Simulation summary

Formula	Symmetry	Functional	Average volume per atom [Å³ per atom]
Ni$_{2}$IrGa$_{3}$	P$\bar{3}$m1	DFT-r2SCAN	12.7